DFT results

## orthorhombic MoCu₅ in No. 65
r2SCAN-L results
remark: doubtful: it includes the strain energy of another functional's geometry
E_f: 0.25 eV per atom